compound; space group; case; method; remark; result
YB2C; Pbam, no. 55; (010) surface, t_film = 6.8 Å; PET-OMat-S (machine-learned potential); -; surface energy 2.1 J/m2
Ba2IrO4; I4/mmm, no. 139; Cd dopant on an Ir site, on 1 of 5 sublattice sites; SOGGA; doubtful: it includes the strain energy of another functional's geometry; substitution energy -1.4 eV
La4Ni3Pb4; R3, no. 146; neutral Ni-on-La antisite defect (7-fold site), supercell of 33 atoms; DFT-PBEsol; -; density of states within about 0.4 eV of the Fermi level 0.745 states/eV per atom
LaRh2P2; P4/nmm, no. 129; (100) surface, t_film = 12.5 Å; SevenNet-l3i5 (machine-learned potential); -; surface energy 1.0 J/m2
Ti2TaNi2Al5; P4/mbm, no. 127; (100) surface, t_film = 4.3 Å; DFT-PBEsol; -; surface energy 2.0 J/m2
V4ZnC2S; P-6m2, no. 187; (11-20) surface, t_film = 6.0 Å; r2SCAN+D3(BJ)-ATM; -; surface energy 2.6 J/m2
PbCdSn2Te4; P2/m, no. 10; neutral vacant Sn site (site 1 of 2), 32-atom host supercell, chemical potentials taken from the elemental phases; r2SCAN+rVV10+SOC; doubtful: it includes the strain energy of another functional's geometry; formation energy 0.8 eV
La4NiPd3Zn2; Cm; -; DFT-r2SCAN; -; formation energy -0.6 eV/atom
V8GaC4; P-1, no. 2; neutral vacant C site (site 1 of 2), 26-atom host supercell, chemical potentials taken from the elemental phases; r2SCAN+D3(BJ)-ATM; doubtful: it includes the strain energy of another functional's geometry; formation energy 2.6 eV
TaPd; P4/nmm, no. 129; Sb dopant on a Ta site, on 1 of 16 sublattice sites; DFT-PBEsol; -; density of states within about 0.4 eV of the Fermi level 0.530 states/eV per atom
LaAg2SnGe; I4mm, no. 107; Al dopant on a Ge site, on 1 of 5 sublattice sites; DFT-r2SCAN; -; substitution energy 0.1 eV
Ti3Pd5; P4/mmm; In substituting for Ti (next to 9 Pd and 5 Ti), 16.7% In; DFT-PBEsol; -; density of states within about 0.4 eV of the Fermi level 0.671 states/eV per atom
Ca5Sn3H; Fmmm, no. 69; neutral vacant Ca site (4-fold site), supercell of 36 atoms; DFT-PBEsol; -; density of states within about 0.4 eV of the Fermi level 0.492 states/eV per atom
WIrO4; Cmmm, no. 65; (010) surface, t_film = 13.4 Å; DFT (LDA); -; surface energy 1.4 J/m2
Mg2ScPd3; P4/mmm; neutral Pd-on-Mg antisite, 24-atom cell, from the pure elements; PET-OMat-S (machine-learned potential); -; formation energy 0.5 eV
Pt2Ni5Ga2; C2/m; -; DFT-PBEsol; -; density of states within about 0.2 eV of the Fermi level 1.137 states/eV per atom
InAl5N5As; P3m1, no. 156; S dopant on a N site (site 1 of 5), on 1 of 15 sublattice sites; DFT-PBEsol; -; density of states within about 0.4 eV of the Fermi level 0.163 states/eV per atom
Ir4NiCuGa2; P4/mmm, no. 123; Fe dopant on a Ni site, on 1 of 4 sublattice sites; DFT-PBEsol; -; "density of states within about 0.4 eV of the Fermi level 0.826 states/eV per atom; spin polarisation near the Fermi level -4.63 %; net spin moment of the cell 8.851 μB; largest spin moment on one atom 3.163 μB"
MnAsSe2S2; P-1, no. 2; -; DFT (LDA); doubtful: it includes the strain energy of another functional's geometry; energy of mixing from MnAsSe4 and MnAsS4 in the C2/m structure 7.460 meV/atom
La2YPt2; P4/mbm, no. 127; neutral vacant Y site, supercell of 30 atoms; vdW-DF-cx; -; density of states within about 0.4 eV of the Fermi level 0.910 states/eV per atom
AgBiF4; P4/mmm, no. 123; -; DFT-PBEsol; -; bulk modulus 80 GPa
Ag2ClF2; Fddd, no. 70; (001) surface, t_film = 9.5 Å; DFT-HSE06; -; work function 6.8 eV
InAl3N2P2; P3m1; (11-20) surface, 3.5 Å film; DFT-r2SCAN; -; electron affinity 3.7 eV
Ti5Ru6As; Immm, no. 71; (001) surface, t_film = 6.4 Å; DFT-HSE06; -; density of states within about 0.2 eV of the Fermi level 0.525 states/eV per atom